Calculated properties

Q: What does r2SCAN give for a substitutional platinum impurity at the palladium site (site 2 of 3) in La₂Pd₄AuSb₃ (space group C222, no. 21) (1 of 12 replaced) (remark: doubtful: it includes the strain energy of another functional's geometry)?
A: The energy of substitution is 0.01 eV.

Q: What does r2SCAN give for Au substituting for Ag in LaRhAgGa2 (space group Cmme) (1 in 6)?
A: The energy of substitution is -0.98 eV.

Q: What does HSE06 give for a substitutional gallium impurity at the zinc site in Sr₂Ag₃Zn (space group Fmmm, no. 69) (1 of 6 replaced)?
A: The energy of substitution is -0.18 eV.

Task: estimate the PBEsol result for a substitutional bromine impurity at the selenium site in CaLaSe₂ (space group I4₁/amd, no. 141) (1 of 16 replaced).
Answer: energy of substitution 0.97 eV

Q: What does r2SCAN give for a substitutional vanadium impurity at the titanium site (site 3 of 3) in Ti₃SiO₈ (space group Pm, no. 6) (1 of 6 replaced)?
A: The energy of substitution is 2.43 eV.

Q: What does rev-vdW-DF2 give for a substitutional iron impurity at the platinum site in PtNi₃CuAl₃ (space group P4mm, no. 99) (1 of 4 replaced) (remark: doubtful: it includes the strain energy of another functional's geometry)?
A: The energy of substitution is 1.44 eV.

Q: What does r2SCAN give for Co substituting for Pd in Mg5PdZn2 (space group Fmmm) (1 in 8) (remark: doubtful)?
A: The energy of substitution is 2.38 eV.

Q: What does HSE06 give for a substitutional indium impurity at the bismuth site (next to 1 Bi, 6 Ca and 1 Zn) in Ca₂Zn₂Bi₃ (space group P-1, no. 2) (1 of 12 replaced)?
A: The energy of substitution is 0.78 eV.

Q: What does r2SCAN give for Zr substituting for Ti (site 2 of 2) in Ti3NbGe8 (space group C222) (1 in 6)?
A: The energy of substitution is -0.30 eV.

Task: estimate the PET-MAD-S 1.6 (machine-learned potential) result for a substitutional molybdenum impurity at the silicon site in hexagonal tungsten disilicide (space group P6₂22, no. 180) (1 of 18 replaced).
Answer: energy of substitution 2.00 eV

Task: estimate the LDA result for a substitutional phosphorus impurity at the tin site in calcium orthostannate (space group Pbam, no. 55) (1 of 4 replaced) (remark: doubtful: it includes the strain energy of another functional's geometry).
Answer: energy of substitution 0.76 eV

Task: estimate the r2SCAN+rVV10 result for a substitutional gold impurity at the cobalt site in Co₂CuSi₂ (space group P4/mbm, no. 127) (1 of 12 replaced).
Answer: energy of substitution 2.62 eV

Q: What does r2SCAN give for a substitutional lead impurity at the germanium site in iron digermanide (space group I4/mcm, no. 140) (1 of 16 replaced)?
A: The energy of substitution is 1.05 eV.

Task: estimate the r2SCAN+rVV10 result for a substitutional fluorine impurity at the oxygen site (next to 1 Cr, 2 Ni and 1 Zn) in ZnCrNiO₄ (space group Imma, no. 74) (1 of 16 replaced) (remark: doubtful: it includes the strain energy of another functional's geometry).
Answer: energy of substitution -1.25 eV

Task: estimate the r2SCAN result for a substitutional aluminum impurity at the iron site in Ta₃W₂Fe (space group P4/mmm, no. 123) (1 of 4 replaced).
Answer: energy of substitution -0.36 eV

Task: estimate the PBEsol result for Se substituting for O (site 1 of 3) in ZnSiO3 (space group Ibam) (1 in 24).
Answer: energy of substitution 3.44 eV

Q: What does HSE06 give for a substitutional lead impurity at the bismuth site in Zr₆RhBi₂ (space group P-62m, no. 189) (1 of 6 replaced)?
A: The energy of substitution is 0.53 eV.

Task: estimate the BEEF-vdW result for a substitutional indium impurity at the tin site (4-fold site) in Ca₂Pt₄ZnSn₃ (space group C222, no. 21) (1 of 9 replaced) (remark: doubtful: it includes the strain energy of another functional's geometry).
Answer: energy of substitution 0.24 eV

Task: estimate the HSE06 result for Bi substituting for Ag in chalcopyrite AgAlS2 (space group I-42d) (1 in 8).
Answer: energy of substitution 2.45 eV

Q: What does SevenNet-0 (machine-learned potential) give for a substitutional cerium impurity at the tantalum site in α-tantalum hemicarbide (space group P-3m1, no. 164) (1 of 18 replaced)?
A: The energy of substitution is 1.07 eV.

Q: What does PBEsol give for I substituting for Se in Y2Ga2Se (space group R-3m) (1 in 7)?
A: The energy of substitution is 1.75 eV.

Q: What does r2SCAN give for a substitutional gallium impurity at the germanium site in Y₂Rh₃Ge (space group R-3m, no. 166) (1 of 4 replaced)?
A: The energy of substitution is 0.14 eV.

Q: What does BEEF-vdW give for a substitutional lithium impurity at the lead site (next to 6 Se) in Pb₅Se₂Te₃ (space group C2/m, no. 12) (1 of 15 replaced) (remark: doubtful: it includes the strain energy of another functional's geometry)?
A: The energy of substitution is -0.07 eV.

Task: estimate the PBEsol result for a substitutional zirconium impurity in fcc rhodium (1 of 27 replaced).
Answer: energy of substitution -2.20 eV

Task: estimate the r2SCAN result for Mg substituting for Li in Li2SrSnSe4 (space group I-42m) (1 in 8).
Answer: energy of substitution 1.18 eV

Q: What does optB88-vdW give for a substitutional sulfur impurity at the nitrogen site (next to 1 Cr, 1 Ti and 4 W) in TiWCr₂N₂ (space group P4mm, no. 99) (1 of 8 replaced) (remark: doubtful: it includes the strain energy of another functional's geometry)?
A: The energy of substitution is 3.80 eV.

Q: What does r2SCAN give for a substitutional germanium impurity at the silicon site in Ba₃Ga₂Si₂ (space group C2/m, no. 12) (1 of 10 replaced)?
A: The energy of substitution is -0.42 eV.

Q: What does r2SCAN give for a substitutional silver impurity at the magnesium site in Mg₄IrCu (space group I422, no. 97) (1 of 32 replaced)?
A: The energy of substitution is 0.61 eV.

Task: estimate the PBEsol result for a substitutional strontium impurity at the lanthanum site in LaCoIn₅ (space group P4/mmm, no. 123) (1 of 4 replaced) (remark: doubtful).
Answer: energy of substitution 0.78 eV

Task: estimate the WC result for Si substituting for Ti in HfTi2N (space group Cmmm) (1 in 18) (remark: doubtful: it includes the strain energy of another functional's geometry).
Answer: energy of substitution 1.45 eV

Task: estimate the r2SCAN result for Pb substituting for Al in ScInAl2N4 (space group C2/m) (1 in 8).
Answer: energy of substitution 7.20 eV

Task: estimate the PET-OMat-S (machine-learned potential) result for a substitutional bismuth impurity at the tantalum site (next to 4 S and 2 Se) in Ta₃MoS₆Se₂ (space group Imm2, no. 44) (1 of 6 replaced) (remark: doubtful: it includes the strain energy of another functional's geometry).
Answer: energy of substitution 5.14 eV